At the HSE06 level, monoclinic Cs₂Li₂Cd₂Te₃Se (#5) shows an average distance from Te to its 4 nearest neighbors of 2.862 Å and an average distance from Se to its 4 nearest neighbors of 2.674 Å.
According to HSE06, Ag2Al2STe3 (C2) has an average distance from Te to its 4 nearest neighbors of 2.717 Å.
At the HSE06 level, monoclinic LiCuIn₂TeSe₃ (#8) shows an average distance from Te to its 4 nearest neighbors of 2.718 Å and an average distance from Se to its 4 nearest neighbors of 2.560 Å.
According to HSE06, AgGaTeS (I212121) has an average distance from Te to its 4 nearest neighbors of 2.692 Å.